[GGA-PBEsol] MgRh6P4 [P-6m2, no. 187]: energy of formation = -0.81 eV/atom
[vdW-DF-C09] 4H-GaSe: energy of formation = -0.59 eV/atom; vs measured: GaSe (phase not stated): formation enthalpy = -35 kcal/mol, or -0.759 eV/atom (298 K, combustion calorimetry)